DFT results

cubic zinc-blende AlN with 16.7% of the cations substituted by B (fully relaxed, single Al40B8N48 SQS) was studied in r2SCAN+rVV10 (remark: not checked against measurements), where its energy relative to the wurtzite phase equals 40.3 meV per formula unit. Within HSE06 on r2SCAN+rVV10 geometries, magnesium and tantalum co-doped GaN, rocksalt phase, at 25% and 12.5% of the cation sites, respectively (fully relaxed, single Ga30Mg12Ta6N48 SQS) (remark: the same calculation in r2SCAN+rVV10 missed its lab check) is found to have an energy relative to the wurtzite phase of 424.0 meV per formula unit. zinc blende Al0.75Sc0.25N with Ca on 2.08% of the cation sites and Zr on 2.08% of the cation sites (stress-free, one quasi-random Al34Sc12ZrCaN48 cell) was studied in PBEsol (remark: not checked against measurements), where its energy relative to the wurtzite phase equals 108.6 meV per formula unit. GaN:Y (50 cat%), layered hexagonal structure with the layers fixed flat (fully relaxed, single Ga24Y24N48 SQS) was studied in PBEsol (remark: not checked against measurements), where its energy relative to the wurtzite phase equals 124.3 meV per formula unit. Within HSE06 on r2SCAN+rVV10 geometries, rock salt-type Al0.83Sc0.17N:La (8.33% of cations) (fully relaxed, single Al36Sc8La4N48 SQS) (remark: the same calculation in r2SCAN+rVV10 missed its lab check) is found to have an energy relative to the wurtzite phase of 333.8 meV per formula unit. layered hexagonal (held flat) Al0.67Sc0.33N with B on 16.7% of the cation sites (stress-free, one quasi-random Al24Sc16B8N48 cell) was studied in LDA (remark: not checked against measurements), where its energy relative to the wurtzite phase equals 167.7 meV per formula unit. zinc blende AlN co-doped with 4.17% Mg and 2.08% V on the cation sites (fully relaxed, single Al45Mg2VN48 SQS) was studied in HSE06 on r2SCAN+rVV10 geometries (remark: not checked against measurements), where its energy relative to the wurtzite phase equals 63.7 meV per formula unit. Ga0.75Sc0.25N:Y (4.17 cat%), layered hexagonal structure with the layers fixed flat (fully relaxed, single Ga34Sc12Y2N48 SQS) was studied in r2SCAN+rVV10 (remark: not checked against measurements), where its energy relative to the wurtzite phase equals 243.4 meV per formula unit. Within HSE06 on r2SCAN+rVV10 geometries, rs-GaN doped with 6.25% O (anion-site basis) and containing 2.08% compensating cation vacancies (cation-site basis) (Ga47N45O3 supercell, cell shape and volume relaxed to zero stress) (remark: the same calculation in r2SCAN+rVV10 missed its lab check) is found to have an energy relative to the wurtzite phase of 898.1 meV per formula unit. Within r2SCAN+rVV10, rock salt-type AlN:Dy (33.3% of cations) (fully relaxed, single Al32Dy16N48 SQS) (remark: this method missed its lab check) is found to have an energy relative to the wurtzite phase of 314.4 meV per formula unit. Within HSE06 on r2SCAN+rVV10 geometries, zinc blende AlN with Er on 33.3% of the cation sites (stress-free, one quasi-random Al32Er16N48 cell) (remark: not checked against measurements) is found to have an energy relative to the wurtzite phase of 100.9 meV per formula unit. rs-AlN with 6.25% Si and 2.08% charge-compensating vacancies on the cation sites (fully relaxed, single Al44Si3N48 SQS) was studied in LDA (remark: the same calculation in r2SCAN+rVV10 missed its lab check), where its energy relative to the wurtzite phase equals 190.7 meV per formula unit.